Simulation summary

With r²SCAN, we obtain for a neutral Sr vacancy ($\mathrm{V_{Sr}}$) in Ag$_{2}$SrSi$_{2}$ (I4/mmm) (Sr-rich) a unrelaxed formation energy of 4.07 eV and a change of net moment of 0.0 μB.
Calculations on a neutral O vacancy ($\mathrm{V_{O}}$) in calcium zirconium phosphate (CaZr$_{4}$(PO$_{4}$)$_{6}$) (R$\bar{3}$) (site 18f at 0.04 0.21 0.69, O-rich) with r²SCAN yield a unrelaxed formation energy of 5.54 eV and a change of net moment of 0.0 μB.